Calculated properties

Cd₂Ge₂PAs₃ [C2] by r²SCAN => average Cd-site bond length (4 nearest neighbors) 2.630 angstrom
Hg₂Cd₃Se₃Te₂ [Cm] by HSE => average Cd-site bond length (4 nearest neighbors) 2.740 angstrom
Cd2Hg2Se3S [Pm] by HSE => average Cd-site bond length (4 nearest neighbors) 2.645 angstrom
Hg₂Cd₄S₂Te₃Se [Cm], on the lattice of Hg2Zn4S2Te3Se by r²SCAN (remark: doubtful: a control may not isolate what it is meant to, or may not be quite as described) => average Cd-site bond length (4 nearest neighbors) 2.605 angstrom